PbFCl-type CaHCl (P4/nmm, no. 129), Y_Ca defect, substitution level 1/8 by r²SCAN -> a-axis length 3.753 Å, c-axis length 7.222 Å, ⟨d_NN⟩ (dopant site, 4-fold coordination) 2.196 Å, per-atom volume change ΔV/V_0 1.560 %
PH4I (P4/nmm, no. 129) by r2SCAN+D3(BJ) -> a-axis length 6.257 Å, c-axis length 4.626 Å; vs expt.: a = 6.35, c = 4.63 Å (B25)
Fe3Pd5 (P4/mmm), Cu substituting for Fe (site 1 of 2), 16.7% Cu by PBEsol -> a-axis length 2.707 Å, c-axis length 14.79 Å, ⟨d_NN⟩ (dopant site, 12-fold coordination) 2.631 Å, per-atom volume change ΔV/V_0 -0.205 %
majindeite (Mg2Mo3O8), Be_Mg defect (4-fold site), substitution level 1/4 by r²SCAN (remark: doubtful: this method may have relaxed the cell to another structure than the given one) -> a-axis length 5.682 Å, c-axis length 10.13 Å, ⟨d_NN⟩ (dopant site, 4-fold coordination) 1.684 Å, per-atom volume change ΔV/V_0 -4.355 %
InSnVBr6 (P312), Hg substituting for In, 1 in 6 by r²SCAN -> a-axis length 7.098 Å, c-axis length 6.938 Å, ⟨d_NN⟩ (dopant site, 6-fold coordination) 3.256 Å, per-atom volume change ΔV/V_0 -0.563 %
Au2Cu2Sn3Bi (P3m1, no. 156) by r²SCAN -> a-axis length 4.324 Å, c-axis length 10.61 Å, theoretical density 10.50 g cm⁻³, mean NN distance 2.690 Å, smallest interatomic separation 2.598 Å
Pd2Ag5 (C2/c, no. 15) by r²SCAN -> a-axis length 12.70 Å, b-axis length 4.923 Å, c-axis length 7.414 Å, theoretical density 10.79 g cm⁻³, mean NN distance 2.826 Å, lattice angle β of the conventional cell 92.65 deg
BiO2 (P-1, no. 2), Re_Bi defect (6-fold site), substitution level 1/12 by r²SCAN -> a-axis length 5.219 Å, b-axis length 5.555 Å, c-axis length 6.839 Å, ⟨d_NN⟩ (dopant site, 6-fold coordination) 1.880 Å, per-atom volume change ΔV/V_0 -0.350 %
AgFeAsO4 (I-4, no. 82) by r²SCAN -> a-axis length 5.741 Å, c-axis length 6.087 Å, theoretical density 5.011 g cm⁻³, mean NN distance 1.841 Å, mean bond length at the Fe site for 4-fold coordination 1.982 Å
Rb2CaZn2S4 (C2/m, no. 12), In_Zn defect, substitution level 1/8 by r²SCAN -> a-axis length 15.34 Å, b-axis length 4.094 Å, c-axis length 7.780 Å, ⟨d_NN⟩ (dopant site, 4-fold coordination) 2.632 Å, per-atom volume change ΔV/V_0 2.350 %
LaNi9In2 (P4/mbm) by r²SCAN -> a-axis length 8.239 Å, c-axis length 4.869 Å, theoretical density 9.012 g cm⁻³, mean NN distance 2.499 Å, smallest interatomic separation 2.371 Å; vs expt.: a = 8.339, c = 4.877 Å (YNi9In2 type)
A15 Ta3Sn, Mg_Ta defect, substitution level 1/24 by r²SCAN -> a-axis length 5.298 Å, ⟨d_NN⟩ (dopant site, 14-fold coordination) 3.119 Å, per-atom volume change ΔV/V_0 0.305 %